At the r2SCAN meta-GGA level, Be2NiCo2 in No. 139 shows a total magnetic moment per atom of 0.57 μB/atom.

According to r2SCAN meta-GGA, BaSrO2 in P4/mmm has a total magnetic moment per atom of 0.00 μB/atom.